Simulation summary

We ran PBEsol on a (11-20) slab of ZrNbCN in R3m (6.4 Å thick) and found that its surface energy is 3.06 J/m2.
When a (010) slab of In2GaPAs2 in Imm2 (8.3 Å thick) is calculated with PBEsol, the surface energy is 0.62 J/m2.
When a (11-20) slab of CdZn in P-6m2 (10.2 Å thick) is calculated with r²SCAN (remark: doubtful: it includes the strain energy of another functional's geometry), the surface energy is 0.57 J/m2.
We ran LDA on a (100) slab of SnSb (tin antimonide) in P4/mmm (9.3 Å thick) (remark: doubtful: it includes the strain energy of another functional's geometry) and found that its surface energy is 0.50 J/m2.
When the (110) surface of NaH in Fm-3m (10.2 Å film) is calculated with PBEsol (remark: doubtful: it includes the strain energy of another functional's geometry), the surface energy is 0.50 J/m2.
We ran PBEsol on a (010) slab of In4AlP4Sb in Cm (8.4 Å thick) (remark: doubtful: it includes the strain energy of another functional's geometry) and found that its surface energy is 0.64 J/m2.
When a (11-20) slab of In5PAs4 in R3m (8.6 Å thick) is calculated with PET-OMat-S (machine-learned potential), the surface energy is 0.46 J/m2.
In the lab, InP (F-43m) shows a surface energy of 0.86 J/m² ((110) face, fracture surface energy). We ran LDA on a (001) slab of rock-salt indium phosphide in Fm-3m (13.8 Å thick) (remark: doubtful: it includes the strain energy of another functional's geometry) and found that its surface energy is 0.60 J/m2.